DFT (r2SCAN) predicts that CrPd8 (I4/mmm) (remark: not the ground state) has a bulk modulus K of 176 GPa.

DFT-PBEsol predicts that Zr2Mo2SiGe (P21/m) has a bulk modulus K of 187 GPa.

DFT-PBEsol gives Na4Ag2I5Cl (C2/m) a bulk modulus K of 21 GPa.

DFT-PBEsol gives Pb2Sn2Te3S (P4/mmm) a bulk modulus K of 49 GPa.

SevenNet-l3i5 (machine-learned potential) predicts that Ga2Ge2O7 (C2/c) has a bulk modulus K of 91 GPa.

EAM (force field) predicts that FeCoPt2Ni3 (P2/m) has a bulk modulus K of 176 GPa.

Stillinger-Weber (force field) predicts that HgZn2S3 (R3m) has a bulk modulus K of 86 GPa.

DFT-PBEsol predicts that LiBaBiI6 (P312) has a bulk modulus K of 18 GPa.